Computed values

A surface Zn atom (bonded to 2 F and 2 O, and to Cl of the adsorbate; 1.3 Å below the adsorbate-free surface's top heavy atom) beside reacted TiCl4 (split into Cl3Ti (on F, O and Zn) and Cl (on Zn)) on fluorinated wurtzite ZnO(10-10) with 11.9 F per nm² (0.75 nm⁻² coverage) was studied in HSE06 ΔSCF on r2SCAN+rVV10 geometries (remark: its lab check passed, but had no case like this; the surface is metastable, as it has a lower form; other products may be lower), where its Zn 2p3/2 relative binding energy (substrate line set to zero) equals 0.66 eV.